YVAl6 (space group Cmcm), Amm2 order with 100% unlike pairs by PBE (remark: doubtful: it includes the strain energy of another functional's geometry) → E − E(I4mm ordering) 53.14 meV atom⁻¹
YSc2In2N5 (space group I4/mmm) by r²SCAN+rVV10 (remark: doubtful: it includes the strain energy of another functional's geometry) → E − E(I4mm ordering) -7.980 meV atom⁻¹